r2SCAN run on SrMg₂AsBi (P3m1) (remark: without LO-TO splitting) finished: top optical phonon = 260 cm-1
PET-MAD-S 1.6 (machine-learned potential) run on Cu₂SnSSe₂ (Cmc2₁) (remark: without LO-TO splitting) finished: top optical phonon = 278 cm-1
r2SCAN run on Ba₂HFBr₂ (P4̄m2) (remark: without LO-TO splitting) finished: top optical phonon = 816 cm-1
PET-OMat-S (machine-learned potential) run on Ba₂Ni₂SnSbGe₄ (Amm2) (remark: without LO-TO splitting) finished: top optical phonon = 188 cm-1
PBEsol run on In₄NP₂As (R3m), P = 6 GPa (remark: without LO-TO splitting) finished: top optical phonon = 520 cm-1
r2SCAN run on Pb₄SnSTe₄ (R3̄m) (remark: without LO-TO splitting) finished: top optical phonon = 184 cm-1
r2SCAN+D3(BJ) run on Cu₂ThBr₆ (P3̄1m) (remark: without LO-TO splitting) finished: top optical phonon = 188 cm-1
MACE-MPA-0 (machine-learned potential) run on TiRu7 (Fm-3m) (remark: without LO-TO splitting) finished: top optical phonon = 165 cm-1